When NiIrPt2Ge4 (#6) (at a pressure of 1.5 GPa) is calculated with DFT-PBE, the calculated Eg is 0.00 eV.